DFT results

## strontium hafnium telluride Sr2HfTe4 (Pbam, no. 55), (010) slab, 13.1 Å film
HSE12s results
calculated smallest direct gap: 1.401 eV

## calcium iridium germanide Ca3Ir2Ge4 (C2/m, no. 12), (010) slab, 6.4 Å film
r2SCAN+SOC results
remark: doubtful: the gap is so narrow that the bands may be crossed or inverted
calculated smallest direct gap: 0.139 eV

## zirconium sulfide ZrS2 (R-3m, no. 166)
HSE06+D3 results
calculated smallest direct gap: 2.571 eV
hole mass (harmonic mean over directions): 0.800 m_e

## silver thallium oxide AgTlO2 (R-3m, no. 166), (11-20) slab, 5.1 Å film
DFT-LDA results
calculated smallest direct gap: 0.254 eV

## InGa5Se2S4 (Cm, no. 8), two-dimensional crystal, 1 layer
DFT-LDA results
calculated smallest direct gap: 2.059 eV

## CaSe2O5 (C2/c, no. 15), (001) slab, 8.0 Å film
r2SCAN+D3(BJ) results
calculated smallest direct gap: 4.104 eV

## CsVO3 (Pbcm), (010) surface, 6.1 Å film
HSE06 hybrid DFT results
calculated smallest direct gap: 4.669 eV

## lead oxide Pb2O3 (Pnma, no. 62), (001) slab, 11.7 Å film
mBEEF results
remark: doubtful: the cells may differ in a second way, such as a distortion that only some of them made, so their differences needn't come from the stated change
calculated smallest direct gap: 1.414 eV

## Zr3SSe5 (P31m), sheet, 1 layer
HSEsol results
calculated smallest direct gap: 1.935 eV

## TlNbOBr4 (C2), sheet, 2 layers
HSEsol results
calculated smallest direct gap: 2.213 eV
hole mass (harmonic mean over directions): 0.505 m_e

## Na2CN2 (C2/m, no. 12), (010) slab, 4.9 Å film
HSE06 hybrid DFT results
calculated smallest direct gap: 3.760 eV

## Rb2KCoH6 (Fm-3m), (110) surface, 5.9 Å film
HISS results
calculated smallest direct gap: 3.659 eV